Relaxed structures from a DFT study of these cases:
- C on O's site with added H near the interface of amorphous HfO2 on amorphous InGaZnO4
- C on O's site near the interface of amorphous HfO2 on amorphous InGaZnO4

They can include metastable forms and reference structures, such as a clean host or a free molecule. Learned potentials proposed many of the starting structures, and made any amorphous part.

A periodic cell (CGa20Hf40In20O159Zn20, charge -2), relaxed in r2SCAN:
260
Lattice="11 0 0 0 11 0 0 0 26.3517" pbc="T T T"
O 7.98 1.101 0.039
O 6.038 8.41 0.101
In 1.63 9.434 0.257
O 4.292 5.772 0.416
O 5.207 0.11 0.505
O 3.37 8.34 0.628
Ga 0.853 4.293 0.74
C 10.513 5.641 0.808
In 9.675 2.036 1.024
Zn 5.209 2.044 1.058
O 0.035 8.22 1.054
O 7.647 9.798 1.474
O 7.15 5.404 1.631
Zn 6.942 7.461 1.581
In 4.812 9.552 1.806
In 1.934 1.049 2.049
O 0.653 2.727 1.961
Ga 9.017 5.448 2.014
In 9.656 9.532 1.954
O 0.764 10.361 1.979
Zn 7.25 0.599 2.051
O 1.952 5.157 2.17
In 3.521 6.606 2.187
Ga 0.493 6.679 2.249
O 3.698 2.119 2.337
O 6.596 2.39 2.447
O 8.69 7.441 2.399
O 9.239 0.761 2.7
O 9.185 3.615 2.68
O 5.284 7.707 2.751
Zn 6.259 4.223 2.92
O 3.221 10.37 2.94
Zn 3.056 3.767 3.024
O 1.843 7.746 2.986
O 5.892 10.787 3.417
O 4.615 4.892 3.6
Ga 1.574 9.514 3.572
Zn 4.289 0.845 3.794
In 0.127 3.922 3.766
O 10.487 5.955 3.755
Zn 8.161 2.452 3.907
O 10.319 9.269 4.006
O 1.24 0.658 4.174
In 9.106 7.487 4.516
In 10.213 0.368 4.617
O 7.572 5.895 4.554
O 2 3.849 4.709
In 5.732 7.062 4.688
Ga 6.863 10.291 4.872
O 3.604 6.803 4.989
O 7.237 8.544 5.025
O 10.199 2.661 5.177
O 6.825 3.171 5.17
O 8.187 0.606 5.265
O 1.987 9.364 5.441
O 3.772 1.645 5.462
In 3.605 4.791 5.621
Ga 7.215 4.771 5.947
In 2.01 0.623 6.115
Zn 5.441 2.123 6.102
Ga 2.958 7.992 6.183
O 6.001 0.031 6.361
O 5.583 5.549 6.394
O 9.855 7.528 6.516
O 10.952 10.752 6.541
Zn 0.336 8.799 6.728
O 4.699 8.456 6.772
Ga 10.636 3.065 6.913
Ga 7.739 0.961 7.088
O 8.302 4.907 7.441
O 0.041 4.767 7.481
O 1.778 7.442 7.472
Ga 4.858 10.13 7.49
O 0.987 1.94 7.632
O 3.22 4.473 7.649
Ga 9.733 6.103 7.609
Zn 5.553 6.968 7.727
O 3.119 10.71 7.719
O 6.452 2.199 7.763
O 9.187 2.176 7.753
Zn 1.701 5.619 8.14
O 8.451 10.623 8.145
In 10.402 0.425 8.466
O 7.19 7.267 8.701
In 7.806 3.448 8.931
O 0.57 9.566 8.871
O 5.718 10.39 9.08
Zn 2.036 2.312 9.158
Ga 4.198 4.536 9.283
O 4.506 6.441 9.276
In 7.55 9.184 9.271
Ga 2.353 9.995 9.268
Zn 5.511 1.383 9.45
O 10.242 6.694 9.351
O 3.943 2.674 9.573
O 6.094 4.471 10.021
O 3.623 8.903 10.011
O 2.393 5.407 10.147
Ga 10.882 8.351 10.083
O 2.163 0.478 10.293
O 7.18 1.961 10.305
O 10.093 0.975 10.436
O 9.023 3.977 10.589
In 6.323 6.584 10.56
Ga 3.146 7.145 10.551
O 9.258 9.054 10.627
Ga 9.629 5.699 10.79
O 1.347 2.768 10.95
O 1.382 7.912 11.077
O 6.478 8.759 11.104
Ga 4.918 9.845 11.085
O 5.075 0.671 11.326
In 8.312 0.632 11.364
Zn 0.661 0.637 11.562
In 3.4 1.838 11.57
O 8.177 6.434 11.631
Zn 6.749 3.326 11.708
Ga 1.71 4.415 11.659
O 0.001 5.223 11.91
O 4.542 6.751 11.893
O 3.505 3.913 12.153
In 9.865 3.223 12.429
O 0.278 9.965 12.547
In 8.57 8.45 12.567
O 4.219 9.419 12.767
O 7.938 2.164 12.889
Ga 4.464 5.229 12.893
Ga 1.06 8.344 12.956
O 8.032 10.497 13.027
O 6.184 4.524 13.133
O 10.798 1.575 13.201
O 2.652 1.022 13.322
O 2.016 6.706 13.435
O 10.391 7.501 13.356
Zn 5.509 8.251 13.462
O 1.199 3.935 13.588
Zn 7.758 5.782 13.688
O 7.204 7.617 13.846
O 9.402 4.604 13.963
Zn 10.31 10.733 13.957
Hf 0.228 5.737 14.116
Zn 3.302 10.334 14.151
Hf 1.458 2.142 14.467
Hf 7.428 0.976 14.617
O 4.265 5.536 14.718
O 1.855 8.879 14.715
O 5.66 2.268 15.073
Hf 2.991 7.162 15.256
O 4.712 8.242 15.305
Hf 5.669 4.246 15.406
O 8.989 10.892 15.365
O 0.693 0.341 15.491
O 7.354 5.194 15.623
O 8.441 2.367 15.697
O 6.105 10.845 15.717
O 2.905 2.647 15.84
O 1.651 5.679 15.811
O 0.106 2.817 15.912
O 10.197 6.034 15.888
O 3.361 10.763 16.043
Hf 9.197 4.28 16.17
Hf 10.016 1.179 16.549
Hf 4.542 1.28 16.544
Hf 1.318 9.768 16.71
Hf 5.859 9.05 16.762
O 7.523 8.03 16.906
O 2.405 7.888 17.114
O 10.806 8.287 17.09
O 5.402 4.305 17.335
Hf 0.595 6.442 17.426
Hf 1.786 3.387 17.475
O 10.892 4.361 17.635
O 10.516 10.633 17.776
O 8.304 4.633 17.911
O 5.099 7.436 17.891
O 5.893 1.515 18.036
Hf 6.753 6.131 18.148
Hf 9.043 8.768 18.113
O 9.325 1.976 18.267
O 3.491 2.302 18.259
O 2.262 10.316 18.331
O 2.114 5.183 18.532
O 5.113 9.968 18.475
O 7.955 10.41 18.493
O 1.033 2.029 18.647
Hf 3.554 8.546 19.002
Hf 5.255 3.249 19.182
O 8.12 7.216 19.203
Hf 9.836 3.749 19.271
O 10.579 6.199 19.27
Hf 9.714 0.409 19.627
Hf 6.337 0.284 19.726
Hf 2.575 0.88 19.698
O 5.824 5.338 19.682
O 1.667 7.82 19.653
O 9.981 9.069 19.909
O 6.872 2.58 20.208
Hf 1.373 5.814 20.349
O 4.592 1.311 20.365
O 8.603 4.768 20.43
O 0.568 0.184 20.573
O 4.266 7.621 20.618
O 3.059 9.975 20.577
O 9.759 2.192 20.71
O 0.393 4.098 20.704
O 4.158 3.853 20.782
O 8.124 0.18 20.873
Hf 9.251 6.627 20.902
Hf 0.777 9.158 21.012
O 2.28 2.03 21.397
O 6.009 9.924 21.387
Hf 4.642 5.753 21.576
O 0.143 7.057 21.688
Hf 7.605 3.627 21.81
Hf 0.386 2.303 21.916
O 2.538 5.965 21.948
O 7.961 7.804 21.864
Hf 4.198 9.263 22.246
Hf 4.156 2.368 22.336
O 6.466 5.238 22.263
Hf 7.91 9.768 22.345
O 2.096 8.737 22.536
O 10.097 9.551 22.494
O 4.092 0.26 22.832
O 8.872 5.468 22.774
O 6.222 2.485 22.91
O 5.027 7.395 23.055
O 8.882 2.812 23.188
O 4.128 4.303 23.213
O 0.58 0.836 23.428
Hf 1.53 7.019 23.421
O 0.509 3.45 23.53
Hf 7.201 6.731 23.551
O 8.519 0.122 23.927
O 7.129 8.813 24.028
O 3.266 2.119 24.279
Hf 10.397 10.368 24.342
Hf 9.738 4.417 24.373
O 0.025 6.083 24.367
Hf 7.463 1.953 24.515
O 3.981 9.311 24.477
O 6.143 0.377 24.609
O 2.904 6.359 24.684
O 0.662 8.646 24.818
Hf 4.157 0.276 24.886
O 5.842 5.897 24.884
Hf 1.204 1.978 25.027
O 8.47 6.461 25.128
Hf 3.903 4.372 25.188
Hf 4.531 7.454 25.318
O 8.081 3.726 25.375
O 9.221 9.247 25.722
O 10.626 3.091 25.829
Hf 10.163 7.289 25.752
Hf 7.279 10.014 25.758
O 10.914 0.57 25.937
O 5.418 3.16 25.864
O 2.198 3.634 26.017
O 2.456 0.436 26.165
Zn 6.701 4.768 26.226

A periodic cell (CGa20Hf40In20O159Zn20), relaxed in r2SCAN:
260
Lattice="11 0 0 0 11 0 0 0 26.3517" pbc="T T T"
O 7.918 1.189 0.041
O 6.079 8.389 0.101
In 1.735 9.203 0.279
O 4.327 5.71 0.445
O 5.205 0.086 0.468
C 10.336 5.24 0.559
O 3.484 8.252 0.699
Ga 1.058 4.452 0.866
Zn 5.229 2.018 1.049
In 9.624 2.137 1.051
O 0.197 7.741 1.125
O 7.621 9.811 1.512
Zn 6.974 7.409 1.553
O 7.18 5.357 1.651
In 4.898 9.553 1.823
O 0.716 10.23 1.795
In 1.873 0.999 1.866
O 0.715 2.801 1.928
In 9.676 9.456 1.863
Zn 7.294 0.618 2.066
Ga 9.058 5.448 2.066
O 3.621 2.128 2.22
O 1.975 5.342 2.237
In 3.717 6.575 2.264
O 8.751 7.415 2.328
O 6.581 2.376 2.459
Ga 0.739 6.776 2.615
O 9.28 0.767 2.674
O 9.177 3.617 2.78
O 5.407 7.731 2.806
O 3.205 10.436 2.785
Zn 6.273 4.208 2.977
Zn 3.044 3.697 3.08
O 2.054 7.884 3.133
O 5.848 10.817 3.412
O 4.573 4.857 3.556
Ga 1.63 9.64 3.588
Zn 4.235 0.894 3.71
O 10.489 5.917 3.657
In 0.102 3.827 3.798
O 10.349 9.233 3.927
Zn 8.125 2.421 3.958
O 1.218 0.578 4.067
In 9.108 7.539 4.509
In 10.187 0.328 4.599
O 7.614 5.967 4.577
O 1.981 3.931 4.691
In 5.794 7.184 4.797
Ga 6.84 10.364 4.86
O 3.668 6.82 4.963
O 7.308 8.643 5.024
O 6.751 3.257 5.11
O 8.165 0.679 5.24
O 10.242 2.588 5.217
O 3.733 1.684 5.39
O 2.082 9.446 5.448
In 3.637 4.826 5.623
Ga 7.23 4.808 5.949
In 2.009 0.619 6.094
Zn 5.401 2.144 6.095
Ga 2.997 8.018 6.142
O 5.975 0.081 6.344
O 5.61 5.603 6.387
O 9.914 7.497 6.471
O 10.96 10.726 6.498
O 4.755 8.469 6.73
Zn 0.375 8.785 6.775
Ga 10.643 3.047 6.953
Ga 7.726 0.978 7.101
O 8.328 4.896 7.427
O 1.813 7.427 7.402
O 0.066 4.759 7.458
Ga 4.869 10.144 7.488
O 0.995 1.905 7.627
O 3.251 4.481 7.629
Ga 9.757 6.095 7.602
O 6.447 2.238 7.73
O 3.136 10.729 7.72
O 9.184 2.167 7.767
Zn 5.547 6.98 7.768
Zn 1.722 5.617 8.135
O 8.454 10.591 8.074
In 10.395 0.391 8.444
O 7.199 7.265 8.706
O 0.588 9.54 8.84
In 7.8 3.46 8.939
O 5.742 10.406 9.061
Zn 2.028 2.276 9.173
Ga 4.194 4.529 9.296
O 4.503 6.436 9.288
O 10.261 6.687 9.337
In 7.557 9.189 9.271
Ga 2.368 9.997 9.266
Zn 5.5 1.389 9.452
O 3.934 2.669 9.569
O 6.092 4.47 10.031
O 3.639 8.9 9.996
O 2.388 5.403 10.133
Ga 10.892 8.347 10.085
O 2.154 0.465 10.299
O 7.176 1.956 10.286
O 10.093 0.937 10.409
O 9.032 3.973 10.582
In 6.329 6.587 10.574
Ga 3.148 7.145 10.562
O 9.266 9.044 10.612
Ga 9.632 5.698 10.783
O 1.341 2.756 10.954
O 1.391 7.915 11.08
O 6.479 8.765 11.099
Ga 4.916 9.843 11.098
O 5.066 0.669 11.322
In 8.315 0.643 11.361
Zn 0.646 0.621 11.564
In 3.391 1.833 11.583
O 8.184 6.434 11.628
Zn 6.738 3.325 11.709
Ga 1.7 4.408 11.653
O 10.998 5.222 11.912
O 4.541 6.749 11.899
O 3.497 3.915 12.142
In 9.853 3.231 12.442
In 8.573 8.446 12.56
O 0.266 9.953 12.554
O 4.211 9.411 12.771
O 7.922 2.166 12.882
Ga 4.456 5.225 12.896
Ga 1.053 8.336 12.966
O 8.05 10.499 13.021
O 6.182 4.527 13.146
O 10.77 1.561 13.194
O 2.638 1.009 13.328
O 2.01 6.695 13.442
O 10.386 7.49 13.361
Zn 5.503 8.243 13.464
O 1.178 3.92 13.589
Zn 7.755 5.79 13.708
O 7.203 7.621 13.842
Zn 10.269 10.718 13.949
O 9.384 4.605 13.977
Hf 0.221 5.729 14.122
Zn 3.283 10.319 14.153
Hf 1.429 2.123 14.461
Hf 7.409 0.971 14.61
O 4.254 5.517 14.723
O 1.845 8.863 14.728
O 5.642 2.256 15.059
Hf 2.987 7.143 15.261
O 4.705 8.225 15.306
Hf 5.67 4.234 15.391
O 8.956 10.879 15.375
O 0.667 0.322 15.499
O 8.421 2.363 15.69
O 7.339 5.21 15.668
O 6.082 10.838 15.716
O 2.877 2.617 15.84
O 1.648 5.661 15.826
O 0.084 2.8 15.917
O 10.194 6.024 15.901
O 3.343 10.734 16.055
Hf 9.19 4.268 16.178
Hf 9.989 1.163 16.547
Hf 4.517 1.264 16.525
Hf 1.307 9.753 16.707
Hf 5.843 9.044 16.756
O 7.519 8.048 16.902
O 2.401 7.873 17.125
O 10.801 8.27 17.117
O 5.376 4.28 17.323
Hf 0.594 6.425 17.431
Hf 1.766 3.366 17.469
O 10.886 4.349 17.635
O 10.486 10.615 17.793
O 8.304 4.61 17.935
O 5.091 7.413 17.887
O 5.852 1.483 18.036
Hf 6.744 6.107 18.117
Hf 9.033 8.763 18.114
O 9.313 1.98 18.261
O 3.462 2.282 18.26
O 2.237 10.301 18.346
O 5.106 9.935 18.5
O 7.946 10.407 18.534
O 2.103 5.144 18.558
O 1.012 2.028 18.676
Hf 3.55 8.521 18.988
Hf 5.217 3.226 19.145
O 8.113 7.194 19.177
Hf 9.832 3.763 19.276
O 10.582 6.141 19.293
Hf 9.683 0.409 19.617
Hf 6.318 0.264 19.734
Hf 2.537 0.871 19.698
O 5.822 5.307 19.668
O 1.669 7.784 19.658
O 9.966 8.994 19.955
O 6.845 2.537 20.164
O 4.551 1.288 20.374
Hf 1.361 5.775 20.363
O 8.615 4.774 20.469
O 0.521 0.176 20.61
O 4.265 7.612 20.626
O 3.009 9.944 20.591
O 9.746 2.182 20.679
O 4.146 3.835 20.771
O 0.375 4.075 20.811
O 8.12 0.177 20.909
Hf 9.241 6.683 20.878
Hf 0.807 9.129 20.997
O 2.233 2.022 21.422
O 5.992 9.933 21.422
Hf 4.649 5.731 21.546
Hf 7.54 3.587 21.735
O 0.15 7.068 21.693
O 7.913 7.839 21.847
Hf 0.325 2.254 21.917
O 2.544 5.951 21.962
Hf 4.188 9.24 22.233
Hf 4.135 2.336 22.303
O 6.458 5.216 22.255
Hf 7.907 9.775 22.378
O 2.082 8.728 22.568
O 10.086 9.552 22.609
O 4.049 0.231 22.842
O 6.186 2.412 22.848
O 8.858 5.596 22.757
O 8.883 2.781 23.073
O 5.062 7.402 23.059
O 4.122 4.278 23.202
O 0.672 0.773 23.449
Hf 1.545 7.001 23.41
Hf 7.182 6.737 23.535
O 0.385 3.344 23.674
O 8.556 0.111 24.009
O 7.223 8.804 24.095
Hf 9.625 4.445 24.224
O 3.299 2.106 24.307
O 0.013 6.077 24.339
Hf 7.424 1.926 24.449
Hf 10.445 10.409 24.37
O 3.967 9.265 24.504
O 6.146 0.315 24.569
O 2.906 6.364 24.717
Hf 4.156 0.221 24.879
O 5.822 5.866 24.877
O 0.662 8.648 24.892
Hf 1.315 2.013 24.969
O 7.856 3.81 25.041
O 8.45 6.484 25.149
Hf 3.946 4.364 25.168
Hf 4.559 7.426 25.329
Hf 10.168 7.207 25.755
Hf 7.298 10.032 25.788
O 10.784 1.07 25.899
O 5.402 3.128 25.86
O 9.354 9.315 25.935
O 2.141 3.681 25.98
O 2.368 0.333 26.088
O 10.104 3.874 26.212
Zn 6.689 4.745 26.247

A periodic cell (CGa20Hf40In20O159Zn20), relaxed in r2SCAN:
260
Lattice="11 0 0 0 11 0 0 0 26.3517" pbc="T T T"
O 7.851 1.03 0.036
In 1.742 9.281 0.054
O 6.036 8.401 0.193
O 5.25 0.054 0.401
Ga 1.051 4.979 0.426
O 4.367 5.743 0.425
O 10.497 7.6 0.394
O 3.4 8.241 0.64
Zn 5.299 2.02 1.022
In 9.639 2.334 0.972
C 10.767 6.362 1.05
O 7.192 5.471 1.593
O 7.688 9.777 1.619
Zn 6.912 7.474 1.721
O 0.68 10.029 1.68
In 9.703 9.195 1.761
In 4.786 9.548 1.82
In 1.802 0.917 1.864
Ga 9.081 5.615 1.856
O 0.63 2.599 1.973
O 3.66 2.023 2.133
Zn 7.349 0.626 2.161
O 1.928 5.123 2.197
O 6.654 2.472 2.339
In 3.627 6.502 2.257
O 8.688 7.408 2.525
O 9.287 3.88 2.588
O 9.182 1.095 2.763
Ga 0.679 6.565 2.785
O 5.277 7.731 2.836
O 3.125 10.378 2.783
Zn 3.036 3.623 2.92
Zn 6.296 4.277 2.888
O 1.981 7.792 3.001
O 5.835 10.812 3.375
O 4.57 4.818 3.492
Ga 1.512 9.517 3.565
Zn 4.18 0.852 3.683
In 0.177 3.787 3.723
Zn 8.263 2.577 3.85
O 10.38 9.191 3.872
O 1.172 0.458 4.037
O 10.686 5.877 4.166
In 10.137 0.298 4.542
O 2.056 3.712 4.64
O 7.537 5.884 4.587
In 9.115 7.432 4.608
In 5.724 7.089 4.8
Ga 6.811 10.27 4.834
O 3.585 6.707 4.966
O 7.247 8.541 5.013
O 10.176 2.606 5.143
O 6.846 3.124 5.108
O 8.17 0.49 5.283
O 3.74 1.562 5.401
O 2.013 9.321 5.423
In 3.598 4.695 5.594
Ga 7.194 4.709 5.946
Zn 5.441 2.029 6.033
In 1.977 0.536 6.056
Ga 2.937 7.915 6.151
O 5.946 10.98 6.331
O 5.551 5.469 6.393
O 10.935 10.703 6.478
O 9.813 7.534 6.592
O 4.704 8.368 6.722
Zn 0.344 8.759 6.78
Ga 10.615 3.018 6.887
Ga 7.724 0.895 7.077
O 8.279 4.86 7.44
O 0.019 4.709 7.488
O 1.766 7.385 7.45
Ga 4.83 10.056 7.464
O 0.975 1.883 7.589
O 3.2 4.428 7.636
Ga 9.722 6.048 7.617
O 6.435 2.149 7.722
O 9.173 2.127 7.731
O 3.093 10.638 7.69
Zn 5.518 6.883 7.751
Zn 1.683 5.564 8.134
O 8.438 10.58 8.155
In 10.391 0.379 8.431
O 7.154 7.221 8.712
O 0.549 9.512 8.843
In 7.793 3.386 8.92
Zn 2.014 2.251 9.137
O 5.692 10.327 9.051
Ga 4.177 4.477 9.279
O 4.479 6.377 9.295
In 7.531 9.14 9.272
Ga 2.336 9.948 9.253
Zn 5.497 1.329 9.428
O 10.219 6.639 9.364
O 3.924 2.622 9.557
O 6.082 4.423 10.032
O 3.603 8.845 9.99
Ga 10.858 8.306 10.072
O 2.351 5.373 10.156
O 2.143 0.429 10.279
O 7.162 1.909 10.298
O 10.091 0.933 10.408
O 8.949 3.942 10.635
In 6.309 6.541 10.569
Ga 3.117 7.1 10.559
O 9.245 9.02 10.629
Ga 9.594 5.66 10.804
O 1.35 2.718 10.953
O 1.353 7.892 11.084
O 6.464 8.735 11.123
Ga 4.887 9.804 11.062
O 5.052 0.623 11.302
In 8.319 0.611 11.36
Zn 0.638 0.615 11.553
In 3.388 1.798 11.558
Zn 6.779 3.336 11.692
Ga 1.69 4.37 11.663
O 8.158 6.414 11.658
O 10.96 5.168 11.935
O 4.534 6.715 11.907
O 3.501 3.877 12.147
In 9.832 3.225 12.482
In 8.559 8.433 12.568
O 0.281 9.973 12.592
O 4.174 9.374 12.742
O 7.925 2.155 12.906
Ga 4.47 5.179 12.892
Ga 1.04 8.338 12.957
O 8.134 10.505 13.068
O 10.775 1.567 13.223
O 6.214 4.525 13.171
O 2.661 1.019 13.347
O 1.993 6.697 13.444
O 10.379 7.48 13.371
Zn 5.487 8.201 13.399
O 1.194 3.926 13.607
Zn 7.771 5.805 13.737
O 7.193 7.629 13.873
O 9.378 4.6 14.042
Zn 10.241 10.73 13.964
Hf 0.22 5.73 14.136
Zn 3.291 10.311 14.127
Hf 1.433 2.121 14.462
Hf 7.456 1.01 14.645
O 4.259 5.502 14.718
O 1.852 8.869 14.73
O 5.682 2.286 15.067
Hf 2.998 7.138 15.235
O 4.723 8.213 15.273
Hf 5.703 4.264 15.397
O 8.99 10.928 15.45
O 0.68 0.35 15.557
O 6.096 10.857 15.682
O 8.445 2.399 15.771
O 2.883 2.624 15.844
O 7.356 5.264 15.762
O 1.653 5.67 15.834
O 10.209 6.05 15.936
O 0.11 2.836 15.953
O 3.375 10.729 16.046
Hf 9.217 4.297 16.242
Hf 4.526 1.289 16.49
Hf 10.031 1.2 16.634
Hf 5.874 9.064 16.682
Hf 1.359 9.761 16.691
O 7.592 8.169 16.889
O 2.459 7.882 17.099
O 10.844 8.315 17.149
O 5.367 4.273 17.319
Hf 0.624 6.453 17.447
Hf 1.769 3.383 17.465
O 10.892 4.378 17.687
O 5.15 7.418 17.855
O 10.486 10.648 17.896
O 5.855 1.471 18.001
O 8.33 4.663 18.035
Hf 6.806 6.147 18.123
Hf 9.078 8.844 18.133
O 3.49 2.308 18.247
O 9.391 2.071 18.366
O 2.266 10.286 18.354
O 2.134 5.175 18.54
O 5.17 9.928 18.474
O 1.065 1.981 18.636
O 8.009 10.495 18.599
Hf 3.656 8.507 18.941
Hf 5.249 3.215 19.103
O 8.136 7.267 19.168
O 10.599 6.177 19.332
Hf 9.825 3.922 19.375
O 1.752 7.777 19.564
Hf 6.34 0.27 19.728
Hf 9.676 0.507 19.699
Hf 2.59 0.902 19.654
O 5.898 5.296 19.663
O 6.898 2.479 20.094
O 10.017 8.944 20.05
O 4.584 1.309 20.346
Hf 1.394 5.8 20.347
O 4.32 7.612 20.614
O 3.048 9.952 20.56
O 0.502 0.195 20.663
O 4.205 3.849 20.743
O 0.494 4.059 20.7
O 8.732 4.936 20.729
O 9.649 2.307 20.866
Hf 0.989 9.12 20.859
O 8.149 0.13 20.989
Hf 9.256 6.994 20.956
O 2.307 2.043 21.359
O 5.916 10.052 21.445
Hf 4.7 5.717 21.501
Hf 7.548 3.542 21.672
O 0.273 7.169 21.663
O 7.687 8.027 21.791
Hf 0.425 2.325 21.888
O 2.599 5.973 21.935
O 6.552 5.226 22.233
Hf 4.163 2.359 22.303
Hf 4.176 9.282 22.253
O 2.137 8.758 22.513
Hf 7.712 9.939 22.555
O 6.207 2.398 22.837
O 4.002 0.276 22.858
O 9.069 6.271 22.946
O 4.205 4.327 23.145
O 5.133 7.495 23.094
O 9.755 9.266 23.077
O 8.634 3.29 23.334
Hf 1.606 7.034 23.398
O 0.724 0.971 23.46
O 0.423 3.513 23.515
Hf 7.126 6.757 23.473
O 8.662 0.524 23.773
O 3.341 2.22 24.331
O 7.541 8.64 24.335
O 6.256 0.128 24.408
Hf 10.414 10.754 24.392
Hf 9.715 4.603 24.483
O 0.09 6.243 24.465
O 3.948 9.301 24.529
Hf 7.388 2.023 24.599
O 2.979 6.385 24.659
O 0.657 8.908 24.701
Hf 9.717 7.812 24.76
Hf 4.161 0.277 24.878
O 5.858 5.817 24.861
Hf 1.255 2.321 25.039
Hf 4.129 4.351 25.123
O 8.474 6.193 25.261
Hf 4.566 7.43 25.38
O 5.638 3.018 25.685
O 8.371 3.515 25.78
O 10.798 1.13 25.898
O 9.327 9.628 25.858
Hf 7.239 10.053 25.941
O 10.861 3.711 25.96
O 2.341 3.901 25.963
O 2.395 0.388 26.068
Zn 6.948 4.834 26.168
